Simulation summary

HfZrRuZn in I4/mmm, on the lattice of HfNbRuZn by GGA-PBEsol -> frequency of the lowest Γ-point optical mode (negative values denote imaginary frequencies) 98.54 cm-1